Simulation summary

When a surface Cu atom (bonded to 9 Cu, and to C of the adsorbate; 0.1 Å above the adsorbate-free surface's top heavy atom; one of 3 alike) beside reacted ZnMe2 (split into CH3Zn (on Cu) and CH3 (on Cu)) on bare Cu(111) surface (θ = 1.14 nm⁻²) is calculated with r2SCAN+rVV10 (remark: other products may be lower), the shortest bond length Cu-Cu is 2.51 Å, the longest bond length Cu-Cu is 2.55 Å and the bond length Cu-C (to the adsorbate) is 2.19 Å.